When AgMg₂InTe₄ (No. 31) is calculated with r²SCAN, the formation energy is -0.7 eV per atom.